the reaction RuCl2(CO)3* + AlH3* → RuCl(CO)3* + AlH3Cl* on Ru(0001); harmonic transition-state theory on RPBE//rev-vdW-DF2 (remark: the saddle has no imaginary mode on a rigid slab; the saddle is mainly another motion than the bond's breaking); log10 of the forward rate constant in s⁻¹ at 200 °C, per site at unit coverages 6.2; log10 of the forward rate constant in s⁻¹ at 300 °C, per site at unit coverages 7.3; log10 of the forward rate constant in s⁻¹ at 400 °C, per site at unit coverages 8.0; log10 of the reverse rate coefficient in s⁻¹ per surface site at 300 °C, for unit coverages of the reacting species -3.0